Relaxed structures from a DFT study of the aqueous oxidation of the Si-H bond of Si(SiH3)F2-H (a cluster model of silicon) by H2O2 with NH3; 3 further explicit waters, its parts already together, multistep oxidation

They can include metastable forms and fragments. Learned potentials proposed many of the starting structures.

The reactants' complex (2 F, 15 H, 1 N, 5 O and 2 Si atoms, singlet), relaxed in B3LYP-D4 in a continuum of water:
25
pbc="F F F"
F 0.058 -0.442 -1.707
Si 1.353 0.512 -1.937
F 1.306 0.689 -3.567
Si 1.087 2.661 -1.044
H 2.586 -0.262 -1.725
O -1.536 -0.521 2.477
O -0.947 0.576 1.746
N -2.538 0.841 -0.339
O 1.445 0.067 0.639
O 1.562 -2.657 0.413
O -1.136 -2.622 0.841
H 2.302 3.007 -0.264
H -0.104 2.703 -0.163
H 0.919 3.652 -2.139
H -1.358 -1.312 1.893
H -1.599 0.713 0.946
H -2.067 0.367 -1.114
H -2.688 1.81 -0.629
H -3.46 0.412 -0.239
H 2.135 0.482 1.179
H 0.584 0.239 1.111
H -1.439 -3.45 1.242
H 2.065 -3.044 1.145
H -0.162 -2.74 0.7
H 1.633 -1.679 0.536

The products' complex (2 F, 15 H, 1 N, 5 O and 2 Si atoms, singlet), relaxed in B3LYP-D4 in a continuum of water:
25
pbc="F F F"
F 0.972 0.358 0.099
Si 0.011 0.451 1.528
F -0.993 0.504 2.951
Si 0.728 2.671 1.804
H -2.182 0.059 1.061
O -1.35 0.105 0.565
O -0.023 -0.103 -3.362
N -0.577 -1.96 -1.265
O 1.541 -2.882 0.406
O -1.538 1.569 -1.787
O 0.867 -0.87 2.144
H 2.217 2.76 1.816
H 0.271 3.5 0.65
H 0.243 3.349 3.04
H 0.894 0.211 -3.396
H -0.514 0.59 -2.855
H -0.275 -1.408 -2.097
H -1.229 -2.697 -1.55
H -1.039 -1.303 -0.605
H 2.438 -2.718 0.079
H 0.247 -2.377 -0.778
H -1.152 2.438 -1.599
H -1.494 1.084 -0.93
H 0.562 -1.163 3.016
H 1.374 -2.165 1.067

An intermediate (2 F, 15 H, 1 N, 5 O and 2 Si atoms, singlet), relaxed in B3LYP-D4 in a continuum of water:
25
pbc="F F F"
F 0.021 -0.125 2.709
Si 1.355 -0.251 1.51
F 2.656 -0.411 0.338
Si 0.852 1.961 0.873
H 2.294 -0.566 2.615
O 0.361 -2.137 -1.822
O -0.03 -0.861 -2.366
N -2.303 0.112 -0.988
O 0.564 -1.555 0.766
O -2.524 -0.233 1.792
O 2.39 0.248 -2.267
H 1.029 2.883 2.032
H 1.678 2.501 -0.243
H -0.575 2.079 0.457
H 0.45 -1.94 -0.846
H 0.839 -0.362 -2.397
H -3.097 -0.351 -1.443
H -1.413 -0.232 -1.416
H -2.379 1.123 -1.144
H -2.335 -0.076 0.044
H -0.282 -1.79 1.176
H -2.89 -1.09 2.059
H -1.636 -0.192 2.211
H 2.572 0.051 -1.321
H 2.402 1.215 -2.328

An intermediate (2 F, 15 H, 1 N, 5 O and 2 Si atoms, singlet), relaxed in B3LYP-D4 in a continuum of water:
25
pbc="F F F"
F 1.035 3.226 -2.363
Si 1.08 1.614 -1.719
F -0.595 1.558 -1.748
Si 2.147 2.504 0.198
H 1.664 1.09 -2.977
O 1.201 0.011 -0.911
O 0.777 -1.105 -1.754
N 0.086 -0.572 1.576
O -0.828 -3.294 1.26
O -2.202 0.705 0.344
O -1.74 -1.758 -0.931
H 2.33 1.573 1.346
H 1.382 3.679 0.707
H 3.502 3.005 -0.173
H 0.618 -0.38 0.693
H -0.154 -1.288 -1.446
H 0.634 -0.298 2.397
H -0.159 -1.58 1.62
H -0.787 -0.023 1.522
H -1.437 -3.713 1.889
H -0.174 -3.979 1.048
H -3.047 1.162 0.467
H -1.735 1.191 -0.364
H -1.53 -2.379 -0.201
H -2.066 -0.949 -0.479
